Simulation summary

Q: What does r2SCAN give for a (112)-oriented surface of intermetallic Ca2Au3GaAl4 (No. 115) (terminated by AuAl over Ca2AuGaAl2)?
A: The surface formation energy is 0.94 J m-2.

Task: estimate the r2SCAN result for a (100)-oriented surface of L21 ScAu2In (terminated by a half layer of Au over ScIn).
Answer: surface formation energy 1.32 J m-2

Task: estimate the r2SCAN result for a (01-12)-oriented surface of vanadium carbide V3C2 (No. 167) (terminated by V over C).
Answer: surface formation energy 2.53 J m-2

Task: estimate the r2SCAN result for a (110)-oriented surface of intermetallic LaAgIn2 (No. 63) (terminated by La over Ag).
Answer: surface formation energy 0.92 J m-2

Task: estimate the r2SCAN result for the (01-11) surface of RhCu2 (P-3m1) (ending in RhCu2 over RhCu2).
Answer: surface formation energy 1.74 J m-2

Q: What does r2SCAN give for a (011)-oriented surface of barium iridium oxide Ba3IrO5 (No. 71) (terminated by a half layer of Ba over O, Ba and O)?
A: The surface formation energy is 0.71 J m-2.

Q: What does r2SCAN give for a (0001)-oriented surface of strontium magnesium hydride Sr2MgH6 (No. 164) (terminated by Sr over 3 H)?
A: The surface formation energy is 0.50 J m-2.

Q: What does r2SCAN give for a (11-1)-oriented surface of dysprosium tantalum oxide DyTaO4 (No. 13) (terminated by O over 2 O)?
A: The surface formation energy is 0.99 J m-2.

Task: estimate the r2SCAN result for a (101)-oriented surface of intermetallic SrAu2Al (No. 62) (terminated by Sr over Au).
Answer: surface formation energy 0.95 J m-2

Task: estimate the r2SCAN result for a (10-11)-oriented surface of CoSn-type RhPb (terminated by a half layer of Rh over Pb).
Answer: surface formation energy 1.10 J m-2

Q: What does r2SCAN give for a (010)-oriented surface of ordered Hf0.25Ti0.75O2 (No. 2) (terminated by O over O, O, O and Hf)?
A: The surface formation energy is 1.01 J m-2.

Q: What does r2SCAN give for a (110)-oriented surface of orthorhombic LaInO3 (No. 62) (terminated by O (out of LaO) over a half layer of O, La (out of LaO) and O)?
A: The surface formation energy is 1.40 J m-2.